With r²SCAN+rVV10, we obtain for Mo2Cu2O5 (Pmma, no. 51) a density of 5.81 g/cm³, a signed distance to the hull of all other phases (positive above) of 69 meV/atom, an E_coh of 5.42 eV/atom and a DOS at EF of 0.21 per eV per atom.

With r²SCAN+rVV10, we obtain for TiGeNbTe4 (P-1) a density of 6.52 g/cm³, a signed distance to the hull of all other phases (positive above) of 33 meV/atom, an E_coh of 4.28 eV/atom and a DOS at EF of 0.20 per eV per atom.

Calculations on ScSbO4 (P2/c, no. 13) with DFT-r2SCAN yield a shear modulus of elasticity of 90 GPa and a Young's modulus E of 232 GPa.

Calculations on MoZn3O6 (P1, no. 1) with the learned potential PET-MAD, at its own relaxed structure and not DFT's yield an equilibrium volume predicted by a machine-learned interatomic potential of 13.19 Å^3/atom, a MLIP formation energy (MLIP-relaxed structures) of -1.681 eV/atom and a machine-learned force field energy above the hull of competing phases at MLFF-optimised geometries of 176 meV/atom.

Calculations on Co5Y2LuCa2C5 (P-4m2, no. 115) with DFT-r2SCAN yield an E_f of -0.2 eV/atom.

Calculations on GaCoSe3 (P2_1, no. 4) with r²SCAN+rVV10 yield a net spin moment of 0.0 μB/atom.

Calculations on Hg2Li3NaO4 (Pm, no. 6) with DFT-r2SCAN yield a K0 of 37 GPa.

Calculations on MgAl3GeN5 (P21) with DFT-r2SCAN yield a signed distance to the hull of all other phases (positive above) of 11 meV/atom.

Calculations on pyrochlore Lu2Ge2O7 (Fd-3m) with DFT-r2SCAN yield a theoretical band gap of 4.0 eV.

With r²SCAN+U, we obtain for Ca3FeRhO6 (R-3c) a theoretical band gap of 1.7 eV.

With DFT-r2SCAN, we obtain for Pd2CoZr (P4/mmm, no. 123) a theoretical band gap of 0.0 eV.

With r²SCAN+rVV10, we obtain for Bi3Cu3Ni2 (C2/m, no. 12) an E_f of 0.0 eV/atom.

With r²SCAN+U, we obtain for NaTlRhMo2O15P3 (P-1, no. 2) a shear modulus of elasticity of 61 GPa and a Young's modulus E of 158 GPa.

With DD-r²SCANH, we obtain for Si3PH6 (I2_13, no. 199) a theoretical band gap of 8.2 eV.

With DFT-r2SCAN, we obtain for Hf3Ni2Si2O4 (I4/mmm, no. 139) an average volume per atom of 12 Å^3/atom.

With r²SCAN+rVV10, we obtain for W2Te3 (P-1, no. 2) an average volume per atom of 27 Å^3/atom.

With r²SCAN+rVV10, we obtain for Sc2Te2Se (P-1, no. 2) an average volume per atom of 28 Å^3/atom.

Calculations on Ni3Cu2S4 (P321, no. 150) with r²SCAN+rVV10 yield a site magnetic moment (max.) of 1.23 Bohr magnetons, a μ0M of 0.00 T and a magnitude of the spin polarization at the Fermi level of 0.00 %.

With r²SCAN+rVV10, we obtain for GeSbSe4 (Pm, no. 6) a net spin moment of 0.0 μB/atom.

With DFT-r2SCAN, we obtain for NiPd5B (Cm) an average volume per atom of 14 Å^3/atom.

Calculations on SnGa4Rh8Mn2Zr3 (P3m1, no. 156) with DFT-r2SCAN yield a site magnetic moment (max.) of 3.93 Bohr magnetons, a μ0M of 0.01 T, a magnitude of the spin polarization at the Fermi level of 27 % and an energy advantage of parallel spin alignment over the best alternative arrangement of -102 meV per magnetic atom.

With DFT-r2SCAN, we obtain for ZrCa2O3 (P2_1/m, no. 11) an E_f of -3.0 eV/atom.

With DFT-r2SCAN, we obtain for GaIn2Mg (I4/mcm, no. 140) a density of 5.90 g/cm³, an E_coh of 2.39 eV/atom and a DOS at EF of 0.401 per eV per atom.

With DFT-r2SCAN, we obtain for Cs2RuH8 (C2/c) an E_f of -0.3 eV/atom.